Calculated properties

We ran RPBE + dilute-defect thermodynamics on Pd2Si [P-62m] (0.2 at.% excess Pd) (remark: the same calculation in r2SCAN missed its lab check on diffusion in compounds; the crystal distorts easily, so it may depend on the cell) and found that its effective activation energy at 300 °C of diffusion by the Pd vacancy, formation plus migration (in the basal plane) is 2.11 eV and its effective activation energy at 300 °C of diffusion by the Pd interstitial, formation plus migration (in the basal plane) is 0.38 eV.